DFT results

When the (1 1 0) surface of Ti2Ni2AlBi (space group I-42d) (6.2 Å thick film) is calculated with DFT-r2SCAN, the specific surface energy is 1.84 J m-2.